MACE-MPA-0 (machine-learned potential) predicts that Ta₂TiMoP₄ (Pmm2, No. 25) has a Hill-averaged shear modulus G_H of 109.3 GPa, a VRH Young's modulus of 272.4 GPa, a Voigt-Reuss-Hill Poisson ratio ν_VRH of 0.246, a polycrystalline longitudinal elastic wave velocity v_l of 6.090 km/s, a transverse acoustic velocity v_T in polycrystalline form of 3.535 km/s and an elastic-constant Debye temperature T_D of 474.2 K.